DFT results

With r²SCAN, we obtain for a Zn atom (bonded to 4 O at 1.91 to 2.09 Å) in low-density amorphous structure of InGaZnO4 at 5.24 grams per cubic centimetre (defect-free quenched configuration #1) (remark: such values missed their lab check; a learned potential made the glass) a ⁶⁷Zn quadrupolar coupling constant C_Q of -16.7 MHz and an EFG asymmetry parameter η of 0.86.
With HSE06, we obtain for Al on Si's site next to a vacancy of Si in diamond cubic Si (space group Fd-3m) (charge -1, spin 1, about D3d symmetry, nucleus: Si with 4 Si at 2.34 to 2.36 Å, 2.35 Å from the atom with the most spin, mean of 12 alike) (remark: the ground state is unsure; the isotropic part lacks core polarization) an eigenvalue of A(²⁹Si) closest to zero of 0.05 MHz, an intermediate-magnitude principal value of the ²⁹Si hyperfine tensor of 0.27 MHz and a ²⁹Si A-tensor eigenvalue of greatest magnitude of -3.69 MHz.